Computed values

When Co3ZnO7 (#148) is calculated with HSE06 hybrid DFT, the theoretical least direct gap is 2.33 eV.
We ran r2SCAN meta-GGA on Ra3In2O5F2 (I4/mmm) and found that its electron mass (in the ab plane) is 0.24 m_e and its electron mass (along c) is 0.57 m_e.
When InAu4Sb (#8) is calculated with r2SCAN meta-GGA, the electrons per atom (filled shells, Au 5d) is 9.7, the band centre from the Fermi level (filled shells, Au 5d) is -4.58 eV, the electrons per atom (filled shells, In 5s) is 1.4, the band centre from the Fermi level (filled shells, In 5s) is -5.69 eV, the electrons per atom (filled shells, In 5p) is 2.1 and the band centre from the Fermi level (filled shells, In 5p) is -3.75 eV.
When La(SeO3)F (P21/c) is calculated with HSE06 hybrid DFT, the theoretical least direct gap is 5.97 eV and the theoretical band gap with spin-orbit coupling is 5.84 eV.
When Cu3POSe3 (Cm) is calculated with r2SCAN meta-GGA, the gap slope with pressure is 45.9 meV/GPa, the theoretical gap slope with log volume is -2.25 eV, the theoretical least direct gap slope with log volume is -2.15 eV and the hydrostatic bulk modulus is 49.1 GPa.
When In2Ba3O5Se (#123) is calculated with r2SCAN meta-GGA, the gap slope with pressure is 97.3 meV/GPa, the theoretical gap slope with log volume is -7.37 eV, the theoretical least direct gap slope with log volume is -7.37 eV and the hydrostatic bulk modulus is 75.8 GPa.
We ran HSE06 hybrid DFT on CaMn2O6 (C2/m) and found that its sizes of the largest moments within atomic spheres (Mn) is 2.47 μB and its sizes of the largest moments within atomic spheres (O) is 0.43 μB.
When CaFe5P3 (Cmcm) is calculated with r2SCAN meta-GGA, the mean Bader charge (Ca) is 1.42 e, the mean Bader charge (Fe) is 0.37 e and the mean Bader charge (P) is -1.09 e.
We ran r2SCAN meta-GGA on NdPS (Pnma) and found that its elastic constant (C44) is 39.9 GPa, its elastic constant (C55) is 39.3 GPa and its elastic constant (C66) is 44.8 GPa.
When Rb3MgCd2F9 (P-3m1) is calculated with HSE06 hybrid DFT, the theoretical band gap is 6.40 eV.
We ran r2SCAN meta-GGA on Rh4LaCaGe4 (#123) and found that its states at the Fermi level is 0.45 per eV per atom.
We ran r2SCAN shifted to the HSE06 gap on La2SiO4CN2 (#2) and found that its refractive index at long wavelengths is 1.90, its electronic permittivity is 3.63, its refractive index at 589 nm is 1.94, its birefringence at long wavelengths is 0.272, its birefringence at 589 nm is 0.299 and its Abbe number is 38.
When BeS (#186) is calculated with r2SCAN shifted to the HSE06 gap, the refractive index at 589 nm (across c) is 2.27 and the refractive index at 589 nm (along c) is 2.28.
We ran r2SCAN meta-GGA on SnGaPtCa (#36) and found that its bulk modulus is 74 GPa.
When ZnMg2Si2 (#2) is calculated with r2SCAN meta-GGA, the electrons per atom (filled shells, Zn 3d) is 10, the band centre from the Fermi level (filled shells, Zn 3d) is -8.13 eV, the electrons per atom (filled shells, Si 3p) is 3.9 and the band centre from the Fermi level (filled shells, Si 3p) is -3.47 eV.
We ran r2SCAN meta-GGA on NiCa2SrBa (#123) and found that its formation energy is 0.02 eV per atom.
We ran r2SCAN meta-GGA on Sc2Ag3Sn3 (Pmmm) and found that its reflectance (450 nm) is 57 %, its reflectance (550 nm) is 60 %, its reflectance (633 nm) is 62 % and its reflectance (650 nm) is 62 %.
When YGaSn (I41md) is calculated with r2SCAN meta-GGA, the unscreened plasma energy of free electrons is 4.17 eV, the least unscreened plasma energy over polarisations is 3.89 eV, the lowest plasmon is 13.53 eV, the plasmonic quality −ε1/ε2 at 633 nm is 0.21, the sunlight absorbed by an opaque piece is 42 % and the daylight through a 10 nm film is 30 %.
When Sc4O4Se3 (#38) is calculated with r2SCAN meta-GGA, the hole mass (along b) is 0.28 m_e, the hole mass (along a) is 0.41 m_e and the hole mass (along c) is 1.7 m_e.
When Ni5HfO10B2 (#62) is calculated with r2SCAN+U, the elastic constant (C11) is 309 GPa, the elastic constant (C12) is 114 GPa, the elastic constant (C13) is 131 GPa, the elastic constant (C22) is 257 GPa, the elastic constant (C23) is 104 GPa and the elastic constant (C33) is 374 GPa.
We ran r2SCAN+rVV10 on Rb2Tl2S3 (C2/m) and found that its formation energy is -0.76 eV per atom.
When Ga2Te2IBr (#8) is calculated with r2SCAN+rVV10, the electron mass (along b) is 0.16 m_e, the electron mass (at 19° from c) is 0.75 m_e and the electron mass (at 19° from the normal to the bc plane) is 3.6 m_e.
When Rh2ZnO4 (Fd-3m) is measured, the band gap is 2.2 eV (spinel, approximate) and the band gap is 2.1 eV (normal spinel, approximate; ligand-field gap). We ran GW (G0W0 from r2SCAN) on Rh2ZnO4 spinel and found that its theoretical least direct gap is 2.33 eV, its quasiparticle weight at valence top is 0.72, its quasiparticle weight at conduction bottom is 0.76, its theoretical band gap with spin-orbit coupling is 2.34 eV and its theoretical least direct gap with spin-orbit coupling is 2.34 eV.
We ran r2SCAN meta-GGA on ErSeF (#62) and found that its electron mass (along b) is 0.32 m_e, its electron mass (along c) is 1.8 m_e and its electron mass (along a) is 2.0 m_e.